Computed values

When Ni2Ge in No. 194 (-2% (0001) biaxial strain) is calculated with r²SCAN, the a-axis length is 3.900 Å, the c-axis length is 5.113 Å, the mass per unit volume is 9.369 g/cm³, the mean NN distance is 2.353 Å, the minimum first-shell coordination distance d_min of Ge is 2.252 Å and the longest Ge–neighbour distance in the first coordination sphere is 2.589 Å. Experiment gives unstrained Ni2Ge (NiAs type, P63/mmc) a = 3.95, c = 5.04 Å.

When CuAuSrGe2 in No. 119 (+2.25% (001) biaxial strain) is calculated with GGA-PBEsol, the density of states within about 0.2 eV of the Fermi energy is 0.320 states/eV per atom, the total energy per atom referenced to zero strain is 7.399 meV atom⁻¹ and the average in-plane normal stress (+ tensile, − compressive) is 2.640 GPa.

When RhSrSi in No. 129 is calculated with HSE, the calculated band gap is 0.00 eV.

We ran PET-OMat-S (machine-learned potential) on PtHgF6 in R-3 and found that its lowest zone-center optical phonon frequency (negative if imaginary) is 96.26 cm⁻¹.

We ran HLE17 on ZnCs2SiTe4 in No. 121 and found that its direction-averaged hole mass mh (harmonic mean) is 0.842 m_0.

When TiRu5Si4 in P4/mmm is calculated with HSEsol, the density of states within about 0.2 eV of the Fermi energy is 0.090 states/eV per atom.

When W4Se3STe4 in No. 8 is calculated with HSE06+D3(BJ), the direction-averaged hole mass mh (harmonic mean) is 1.029 m_0, the GH is 46.80 GPa, the E_VRH is 112.5 GPa, the highest Γ-point phonon frequency of the simulation cell is 384.6 cm⁻¹, the mixing enthalpy with respect to Pm WSeTe and Pm WSTe is 2.884 meV atom⁻¹ and the Poisson's ratio from the Hill-averaged bulk and shear moduli is 0.202.

When RhMn3 in No. 221 (+2.25% (001) biaxial strain) is calculated with GGA-PBEsol (remark: doubtful: the cells may be in different spin or electronic states, so their differences needn't come from the stated change; without LO-TO splitting), the maximum zone-center phonon frequency (no LO-TO splitting) is 272 cm⁻¹.

We ran HSE on Hg3MgS2Se2 in No. 166 (in the MgPb3S2Se2 lattice) and found that its calculated band gap is 0.00 eV.

When Ba2PI in No. 166 is calculated with PET-OMat-S (machine-learned potential), the heat of formation is -1.50 eV/atom.

When Mg3Ni2Rh in No. 123 is calculated with MACE-MPA-0 (machine-learned potential), the average volume per atom is 14.6 Å3/atom.

When Ni2CoFe in No. 123 (+1% (001) biaxial strain) is calculated with r²SCAN, the lowest zone-center optical phonon frequency (negative if imaginary) is 198.1 cm⁻¹.

When MnCo2Sn3 in Cmmm is calculated with SevenNet-l3i5 (machine-learned potential), the average volume per atom is 17.8 Å3/atom.

When Be2SSe in P-4m2 (-1% biaxial strain in the (100) plane) is calculated with vdW-DF3-opt2, the average volume per atom is 15.4 Å3/atom.

When LiCsCl2 in No. 129 is calculated with rev-vdW-DF2, the average volume per atom is 28.2 Å3/atom.

We ran GGA-PBEsol on Ag6AsPS8 in No. 6 (-2.4% [100] uniaxial strain) (remark: without LO-TO splitting) and found that its maximum zone-center phonon frequency (no LO-TO splitting) is 502 cm⁻¹.

We ran SevenNet-0 (machine-learned potential) on MgLaSn in P63/mmc and found that its elastic stiffness coefficient c44 is 17.91 GPa, its Poisson's ratio from the Hill-averaged bulk and shear moduli is 0.344, its polycrystalline longitudinal elastic wave velocity vl is 3.506 km/s, its polycrystalline transverse sound velocity is 1.709 km/s and its Debye temperature from elastic constants is 186.8 K.

We ran vdW-DF-C09 on ZrIr2 in Cmmm (on the lattice of TiIr2) and found that its density of states within about 0.2 eV of the Fermi energy is 0.527 states/eV per atom.

When MgBe3S3Se in No. 156 is calculated with BLYP+U, the Debye temperature from elastic constants is 499.1 K.

When Ag5AuIn2 in I4/mmm is calculated with r²SCAN, the mass per unit volume is 10.92 g/cm³, the mean NN distance is 2.915 Å, the a-axis length is 5.830 Å, the c-axis length is 8.642 Å and the Ag-site bond length averaged over the 12 nearest neighbours is 2.962 Å.

When Lu2SiSe in No. 123 is calculated with PET-OMat-S (machine-learned potential), the elastic stiffness coefficient c44 is 34.71 GPa, the Poisson's ratio from the Hill-averaged bulk and shear moduli is 0.289, the polycrystalline longitudinal elastic wave velocity vl is 3.882 km/s, the polycrystalline transverse sound velocity is 2.114 km/s and the Debye temperature from elastic constants is 247.3 K.

When Cr3Ta4 in No. 191 is calculated with RPA@r2SCAN, the heat of formation is -0.06 eV/atom.

We ran GGA-PBEsol on MgBa2SbO6 in No. 225 (remark: doubtful) and found that its resistivity ρ at 300 K is 52.5 μΩ-cm.

We ran evGW@r2SCAN on HgMgS2 in No. 12 and found that its calculated min. direct gap is 4.047 eV.